| Crystal | Space group | Theory | Work function Φ [eV] |
|---|---|---|---|
| ReW2CsTe3(100) slab | P2_1/m, monoclinic | r²SCAN+rVV10 | 2.39 |
| OsHf2C(10-17) slab | R-3m, rhombohedral | r²SCAN | 3.72 |
| Al2TiHf(100) slab | I4/mmm, tetragonal | r²SCAN | 3.96 |
| Al2Y2Si2As(01-15) slab | R-3m, rhombohedral | r²SCAN+rVV10 | 3.47 |
| Tc2Mo2Ti3(11-20) slab | R-3m, rhombohedral | r²SCAN | 4.60 |
| Cu2MgSi2(103) slab | I4/mmm, tetragonal | PBEsol | 4.59 |
| AuReTa2(001) slab | P4/nmm, tetragonal | r²SCAN | 5.02 |
| Zr2Th(10-11) slab | P6/mmm, hexagonal | r²SCAN | 3.45 |
| TaO(221) slab | Pm-3m, cubic | r²SCAN | 3.75 |
| Pa3ThC4(110) slab | P4/mmm, tetragonal | r²SCAN+rVV10 | 2.22 |
| NbTa3Si2(113) slab | Cmmm, orthorhombic | PBEsol | 4.42 |
| SnPt8(10-10) slab | P-31m, trigonal | r²SCAN | 5.19 |